First-principles data

| crystal | symmetry | theory | theoretical energy gap [eV] |
|---|---|---|---|
| CO2 | No. 136 | PBE0 | 2.85 |
| Al3N7Sc3Y | No. 160 | SCAN | 0.63 |